First-principles data

At the r2SCAN+rVV10 level, the (10-10) surface of TaCrN [P31m] (8.7 Å film) (remark: doubtful: the run may have ended in a false, metastable or unconverged electronic or spin state) shows a work function Φ of 3.92 eV.